First-principles data

Compound  Case  Theory  Remark  Result
AlOF (amorphous)  reaction AlBr2* + F* + SiBr4(g) → AlBr3* + SiFBr3(g) at a top Al atom (originally bonded to 4 F and 2 O), in a rebuilt form of the surface, 1.39 nm² cell  rev-vdW-DF2//r2SCAN+rVV10  not checked against measurements; a state may be metastable; one site of one small amorphous model  reaction energy of the ligand's uptake 0.52 eV
CH2NH/θ-CuAl2(001) (Al-terminated)  -  optB88-vdW//rev-vdW-DF2  the same calculation in rev-vdW-DF2 missed its lab check  adsorption energy (negative if bound) -2.59 eV; formation energy (against CH4(g), NH3(g) and H2(g)) -0.24 eV